Al adatom overlayer on Rh(111) (supercell area of 1.01 nm²) was studied in optB88-vdW//rev-vdW-DF2 (remark: not checked against measurements; lies above a mixture of thinner and denser layers in rev-vdW-DF2), where its mean formation energy per adsorbate (4.0 per nm², against Al(s)) equals -1.23 eV and its mean formation energy per adsorbate (6.0 per nm², against Al(s)) equals -1.28 eV. Sc,Nb:ZrO2, orthorhombic Pbcn, 12.5% Sc + 12.5% Nb on cation sites (0 GPa, Zr24Sc4Nb4O64 quasirandom supercell, single configuration) was studied in r2SCAN+rVV10 (remark: not checked against measurements), where its energy relative to the polar Pca21 phase equals 72.4 meV per formula unit. Within BEEF-vdW on rescaled rev-vdW-DF2 geometries, the Sn_Ni defect 1.7 Å beneath the Ni/Si-terminated (111) surface of NiSi (off-site relaxation of Sn, indices for a cell with b < a < c) (remark: the same calculation in rev-vdW-DF2 missed its lab check on pure metals; metastable, as the impurity lies over 1 eV lower away from the site) is found to have a substitution energy (Sn taken from solid α-Sn, Ni returned to ferromagnetic solid Ni) of 2.72 eV. Within r2SCAN+rVV10, wz-GaN:Zn,W with 25% Zn and 8.33% W as percentages of all cation sites (0 GPa, Ga32Zn12W4N48 quasirandom supercell, single configuration) (remark: not checked against measurements; the gap is narrow, which makes responses unsure) is found to have a longitudinal sound speed along c at open circuit of 7.05 km/s.